First-principles data

discandium trisulfide, two-dimensional crystal by TPSS → electron affinity χ 4.98 eV
OPdSc3 in No. 63, neutral Va_Sc defect (15-fold site), 30-atom supercell, referenced to the pure elements by vdW-DF2 (remark: doubtful: it includes the strain energy of another functional's geometry) → defect formation energy 1.33 eV